r2SCAN+rVV10 predicts that the ligand transfer Cl* + Hdmae → dmae* + HCl (dmae = 2-dimethylaminoethoxide), which hands dmae to a top Cu atom (originally bonded to 3 Cl) on CuCl(110) slab (1.60 nm² cell) (remark: this method missed its lab check on barriers; a bond has opened before the start, over an unknown barrier; a lower path may exist; the saddle may be that of another motion; the whole slab distorted, so it may not be the real surface) has a transition state energy with respect to the separated reactants of 0.60 eV and an E_TS − E_products(ads) of 0.12 eV. r2SCAN+rVV10 predicts that a single adatom of Ge on a one-layer-thick MoSe2 sheet (remark: this method missed its lab check on barriers; functionals disagree on its spin) has an adatom migration barrier for hopping in the most favourable direction of 0.214 eV. DFT-HSE06 gives the O–Sc complex (O_i–Sc_Si) in 4H-silicon carbide (#186) (in its lowest form at each charge) (remark: not checked against measurements) a ΔE^f (q = 0, hydrostatic, ΔV/V_0 = -1.5%) of 410 meV, a ΔE^f (q = 0, hydrostatic, ΔV/V_0 = +1.5%) of -400 meV, an E_form(ε_biax = -2%) − E_form(ε_biax = 0), (001) plane, q = 0 of 1383 meV, an E_form(ε_biax = +2%) − E_form(ε_biax = 0), (001) plane, q = 0 of -1344 meV, an E_form(ε = -1%) − E_form(ε = 0), uniaxial σ ∥ [100], q = 0, lowest-energy orientation of 157 meV and an E_form(ε = +1%) − E_form(ε = 0), uniaxial σ ∥ [100], q = 0, lowest-energy orientation of -327 meV. DFT-HSE06 gives a substitutional W impurity at the Ga site in wurtzite gallium nitride (charge +1, spin 1, about C3v symmetry, nucleus: Ga with 4 N at 1.93 to 1.99 Å, 3.16 Å from the atom with the most spin, mean of 3 alike) (remark: the isotropic part lacks core polarization) a ⁶⁹Ga principal hyperfine coupling constant (smallest in magnitude) of 61.2 MHz, an intermediate-magnitude principal value of the ⁶⁹Ga hyperfine tensor of 61.8 MHz and a gallium-69 hyperfine parameter along the principal axis of strongest coupling of 69.8 MHz. TASK gives Ga replacing Hf near the interface of an amorphous HfO2 layer on amorphous InGa3Zn2O8 (6.1 Å into the amorphous HfO2 from interface 1, at a site bonded to 7 O) (remark: one site in one model; a metastable level in HSE06; includes a wider rearrangement of the stack; involves a charge at which the stack's own anions bond to each other; the same calculation in HSE06 missed its lab check) an E_t − E_v (+1/0), a-InGa3Zn2O8 of 1.09 eV. DFT-PBEsol gives perovskite BaTiO3 with 1 Na for Ba and 1 F for O in 8 formula units (lowest arrangement found, stress-free, space group P1, pseudocubic axes a ≤ b ≤ c) (remark: the same calculation in PBEsol on the r2SCAN+rVV10 structure missed its lab check; functionals give different space groups) an aa component of the electronic dielectric tensor of 6.16, a high-frequency dielectric constant along b of 5.84 and an optical dielectric constant along the c axis of 5.46. DFT-r2SCAN gives an O atom (bonded to 2 In and 2 Zn; 2.60 Å from the defect) at two interstitial H from a split H2 (charge 0; as one H on metal and a hydroxyl; the metals nearest to either H are Zn at 1.7 Å, In at 2.1 Å, In at 2.6 Å, In at 2.8 Å and In at 2.9 Å) in amorphous indium-zinc oxide (2:1 In:Zn) (remark: not checked against measurements; a learned potential made the glass; with the core hole its sign may differ) an O 1s binding energy shift in the initial-state approximation, relative to the O mean in the pristine film of 0.08 eV and an O 1s binding energy shift without final-state effects, relative to the same atom in the absence of the defect of 0.23 eV. DFT-HSE06 predicts that (O2)_i in a-GaZnO (Ga:Zn = 1:2) (mean over sites beside voids) (remark: a learned potential made the glass; not checked against measurements, and a related check on crystals missed) has a trap depth E_c − E_t (0/-2) of 0.70 eV, a trap depth E_c − E_t (0/-1) of 0.74 eV and a trap depth E_c − E_t (-1/-2) of 0.67 eV.